antifluorite Rb2Te in Fm-3m by HSEsol → net moment 0.0 μB per atom